Calculated properties

U<sub>2</sub>NiBe<sub>3</sub> (space group P6<sub>3</sub>/mmc, no. 194) | r²SCAN (remark: the magnetic order is undecided) | magnetic moment per atom: 0.00 Bohr magnetons per atom
Ti<sub>3</sub>Se<sub>2</sub>S<sub>2</sub>Cl<sub>4</sub> (space group P2/m, no. 10) | HSEsol | formation energy from the elements: -1.52 eV per atom
lithium cobalt orthosilicate (Li<sub>2</sub>CoSiO<sub>4</sub>) (space group Pc, no. 7) | r2SCAN+U | maximum atomic magnetic moment μ<sub>max</sub>: 2.50 Bohr magnetons | volume magnetization μ<sub>0M</sub>: 0.00 T | lowest energy among non-FM spin configurations, referenced to FM: -3 meV per magnetic atom
BaCrCoP2 (space group I-4m2) | r²SCAN | volume: 19.3 Å³/atom
CaSnF<sub>6</sub> (space group R-3, no. 148) | r²SCAN | shear modulus of elasticity: 12.8 GPa | E: 23 GPa
Cs2PdI5 (space group P4/mmm) | r2SCAN+rVV10 | calculated E<sub>g</sub>: 0.00 eV
Li<sub>2</sub>SnSiS<sub>4</sub> (space group I-42m, no. 121) | r²SCAN | volume: 19.9 Å³/atom
Ba2YReO6 (space group Fm-3m) | r²SCAN | magnetic moment per atom: 0.00 Bohr magnetons per atom
Nb<sub>2</sub>FeB<sub>2</sub> (space group P4/mbm, no. 127) | r²SCAN | D<sub>calc</sub>: 7.65 g/cm3 | E<sub>compound</sub> − E<sub>competing</sub> phases: 19 meV atom⁻¹ | E<sub>coh</sub>: 6.64 eV per atom | electronic DOS g(E<sub>F</sub>): 0.32 per eV per atom
copper(II) metavanadate (CuV<sub>2</sub>O<sub>6</sub>) (space group P4/mmm, no. 123) | r²SCAN | formation energy from the elements: -2.07 eV per atom
Mg<sub>5</sub>Ni<sub>2</sub>Fe<sub>5</sub>O<sub>7</sub> (space group P4/mmm, no. 123) | r²SCAN | volume: 10.0 Å³/atom
CaCo<sub>4</sub>As<sub>3</sub> (space group P4/mmm, no. 123) | r²SCAN | B<sub>0</sub>: 104 GPa
potassium tetraselenoantimonate (K<sub>3</sub>SbSe<sub>4</sub>) (space group I-43m, no. 217) | r2SCAN+rVV10 | formation energy from the elements: -1.02 eV per atom
AgFe<sub>2</sub>OF<sub>5</sub> (space group Pmma, no. 51) | r2SCAN+U | volume: 13.2 Å³/atom
Cs<sub>2</sub>Hg<sub>3</sub>Te<sub>4</sub> (space group P4<sub>2</sub>/mcm, no. 132) | r²SCAN | D<sub>calc</sub>: 6.51 g/cm3 | E<sub>compound</sub> − E<sub>competing</sub> phases: 43 meV atom⁻¹ | E<sub>coh</sub>: 1.91 eV per atom
NaPdPS<sub>4</sub> (space group I4/mcm, no. 140) | GGA-PBE | D<sub>calc</sub>: 2.74 g/cm3 | E<sub>compound</sub> − E<sub>competing</sub> phases: -25 meV atom⁻¹ | E<sub>coh</sub>: 3.51 eV per atom
Ba<sub>2</sub>TiPoO<sub>6</sub> (space group Fm-3m, no. 225) | HSE | magnetic moment per atom: 0.00 Bohr magnetons per atom
TiMnIr<sub>2</sub> (space group Fm-3m, no. 225) | r²SCAN | D<sub>calc</sub>: 13.97 g/cm3 | E<sub>compound</sub> − E<sub>competing</sub> phases: -54 meV atom⁻¹ | E<sub>coh</sub>: 6.32 eV per atom | electronic DOS g(E<sub>F</sub>): 0.12 per eV per atom
SbSe (space group P-3m1, no. 164) | HSE | calculated E<sub>g</sub>: 0.00 eV
RbFe<sub>2</sub>Cl<sub>2</sub>F<sub>5</sub> (space group I4/mmm, no. 139) | r²SCAN | volume: 17.8 Å³/atom
BiCoAsO<sub>6</sub> (space group C2, no. 5) | r²SCAN | magnetic moment per atom: 0.00 Bohr magnetons per atom
KZn4SbAs2 (space group R-3m) | GGA-PBE | D<sub>calc</sub>: 4.91 g/cm3 | E<sub>compound</sub> − E<sub>competing</sub> phases: 4 meV atom⁻¹ | E<sub>coh</sub>: 1.99 eV per atom | electronic DOS g(E<sub>F</sub>): 0.122 per eV per atom
Ba<sub>4</sub>Se<sub>3</sub>Cl<sub>2</sub> (space group R-3m, no. 166) | r²SCAN | volume: 35.5 Å³/atom
LiSnF<sub>3</sub> (space group P6<sub>3</sub>mc, no. 186) | HSE06+D3 | calculated minimum direct energy gap: 5.52 eV | D<sub>calc</sub>: 4.53 g/cm3
LuCuS<sub>2</sub> (space group Pnma, no. 62) | GGA-PBE | formation energy from the elements: -1.34 eV per atom
RbFeS<sub>2</sub> (space group C2, no. 5) | r²SCAN | calculated E<sub>g</sub>: 1.16 eV
BF3 (space group R-3c) | r2SCAN+D4 | magnetic moment per atom: 0.00 Bohr magnetons per atom
LiRaSF (space group Cmcm) | r²SCAN | formation energy from the elements: -2.66 eV per atom
TlAgS (space group P2<sub>1</sub>/m, no. 11) | r2SCAN+rVV10 | magnetic moment per atom: 0.00 Bohr magnetons per atom
AgInCr<sub>4</sub>Se<sub>8</sub> (space group F-43m, no. 216) | r²SCAN | magnetic moment per atom: 0.86 Bohr magnetons per atom
FeV<sub>3</sub>O<sub>9</sub> (space group Pnma, no. 62) | r2SCAN+U | volume: 19.8 Å³/atom
CsCl-type HfCo | r²SCAN | maximum atomic magnetic moment μ<sub>max</sub>: 1.44 Bohr magnetons | volume magnetization μ<sub>0M</sub>: 0.35 T | abs((N_↑ − N_↓)/(N_↑ + N_↓)) at E<sub>F</sub>: 63 % | lowest energy among non-FM spin configurations, referenced to FM: 34 meV per magnetic atom